Computed values

We ran PBEsol ΔSCF on HSE06 geometries on a Ge atom (bonded to 2 Si at 2.45 to 2.46 Å and 1 Ge at 2.54 Å; 0.0 Å from the defect's centre; 0.7 Å into the Si0.25Ge0.75 from the interface) at a Ge dangling bond (backed by two Si and one Ge) (charge -1; 0.7 Å into the Si0.25Ge0.75 from the interface) in a stack of SiO<sub>2</sub> on fully relaxed (001) Si<sub>0.25</sub>Ge<sub>0.75</sub> (remark: atoms' shifts narrowly missed their lab check; one small model of the interface; the alloy is an ordered stand-in) and found that its Ge 2p CLS vs. the mean BE in the defect-free Si<sub>0.25</sub>Ge<sub>0.75</sub> interior is -1.01 eV, its initial-state component of the Ge 2p binding-energy shift, referenced to the average peak position inside the pristine Si<sub>0.25</sub>Ge<sub>0.75</sub> is -1.18 eV and its screening contribution to the Ge 2p core-level shift, referenced to the average inside the Si<sub>0.25</sub>Ge<sub>0.75</sub> without the defect is 0.17 eV.

We ran HSE06 ΔSCF on a Ge atom (bonded to 1 N at 1.92 Å and 3 Ge at 2.44 to 2.54 Å; bonded to the added N; 1.9 Å into the Ge from the interface) at a Ge dangling bond (backed by three Ge) with N in place of the Ge (charge -1; spin moment 1 μB; 1.1 Å into the Ge from the interface) in a stack of Al<sub>2</sub>O<sub>3</sub>-covered Ge(001) (remark: atoms' shifts narrowly missed their lab check; one small model of the interface; the mean of any spin-split line) and found that its Ge 2p core-level shift (CLS) referenced to the same atom in the defect-free cell is 0.09 eV.

We ran PBEsol ΔSCF on r2SCAN geometries on Ge on Al's site next to Sc on Al's site in wurtzite AlN (P63mc) (charge +1, atom: Ge with 4 N at 1.85 to 1.89 Å, part of the defect) (remark: such values missed their lab check) and found that its Ge 2p core-level binding energy shift relative to substitutional Ge on the Al site in charge state +1 is -0.06 eV.

When a Ge atom (bonded to 4 Si at 2.39 to 2.40 Å; 3.8 Å from the defect's centre; 0.7 Å into the Si0.5Ge0.5 from the interface) at a Si vacancy (charge -1; spin moment 1 μB; 3.5 Å into the Si0.5Ge0.5 from the interface) in a stack of coherently strained Si<sub>0.5</sub>Ge<sub>0.5</sub> on (001) silicon is calculated with HSE06 ΔSCF (remark: atoms' shifts narrowly missed their lab check; one small model of the interface; the mean of any spin-split line), the Ge 2p core-level shift (CLS) referenced to the same atom in the defect-free cell is -0.42 eV.